Computed values

Formula & System & Theory & Remark & Vertical displacement from the sheet midplane, upward positive [Å] \\
\hline
1H-WS$_2$ monolayer, free-standing, with two side-by-side S vacancies in the upper S plane and one Ni atom & as adsorbed, bottom-side approach & r2SCAN+rVV10 & this method missed its lab check & -2.52 \\